Simulation summary

Within BLYP, Zr2NiPb (P21/m) (using the Zr2NiGe cell parameters) is found to have a N(E) within ~0.2 eV of EF of 1.011 states/eV per atom.
Hf2ScN (P63/mmc) (-2.4% uniaxial strain parallel to [11-20]) was studied in PET-OMAD-S (machine-learned potential) (remark: without LO-TO splitting), where its highest Γ-point phonon frequency equals 518 cm⁻¹.
Within rev-vdW-DF2, Sb2S2Se (R-3m) is found to have a cell volume per atom of 25.2 Å³ per atom.
Within DFT (r2SCAN), Si2CN4 (Aea2) (uniaxially strained by +2.4% along [100], zero transverse strain) is found to have a minimum optical phonon frequency ω_min at the Γ point (imaginary modes negative) of 113.7 cm⁻¹.
LaYH4 (P4/nmm) (2/2 superlattice) was studied in SevenNet-l3i5 (machine-learned potential), where its Hill shear modulus equals 26.23 GPa, its VRH-averaged elastic modulus E equals 70.47 GPa, its isotropic Poisson ratio (VRH) equals 0.343, its polycrystalline longitudinal elastic wave velocity vl equals 4.784 km/s, its vt (polycrystal) equals 2.337 km/s and its Debye temperature from elastic constants equals 329.4 K.
LaAu2Si2 (Fmmm) was studied in DFT (PBEsol), where its computed VBM–CBM gap equals 0.00 eV.
Within DFT (PBEsol), CuAg (P6/mmm) (on the lattice of CuIn) (remark: without LO-TO splitting) is found to have a highest Γ-point phonon frequency of 192 cm⁻¹.
NbAgCu4 (F-43m) was studied in DFT (PBEsol), where its isotropic Poisson ratio (VRH) equals 0.306, its polycrystalline longitudinal elastic wave velocity vl equals 5.404 km/s, its vt (polycrystal) equals 2.858 km/s and its Debye temperature from elastic constants equals 403.7 K.
HfNbRuZn (I4/mmm) was studied in MS-PBEl, where its computed VBM–CBM gap equals 0.00 eV.
Within DFT (r2SCAN), ScHf4Ti (Amm2) ((100) in-plane biaxial strain of -1.2%) (remark: without LO-TO splitting) is found to have a highest Γ-point phonon frequency of 237 cm⁻¹.
Within DFT (PBEsol), Li4GaBr5 (I4/m) is found to have a K0 of 27 GPa.
Within DFT (r2SCAN), KPtO6I (P312) ((11-20) in-plane biaxial strain of -0.75%) (remark: without LO-TO splitting) is found to have a highest Γ-point phonon frequency of 672 cm⁻¹.